Simulation summary

Calculations on Ge4SSe2Te (Pm) with r²SCAN+rVV10 yield a CBM effective mass of 0.28 m₀. Calculations on Ta4NbCr3C4 (Pm, no. 6) with r2SCAN yield a Cr-site bond length averaged over the 3 nearest neighbours of 2.015 Å. With PBE, we obtain for Li2TaNbO6 (R3) a mean atomic volume of 10.8 A^3/atom. With PBE+D3(BJ), we obtain for SnSSe (Cm) (+2% biaxial strain in the (001) plane) (remark: doubtful) a directional harmonic mean hole mass ⟨1/mh*⟩⁻¹ of 0.755 m₀.